Task: estimate the HSEsol result for TlAu8In7Se16 (P-4).
Answer: volume 28.2 Å³/atom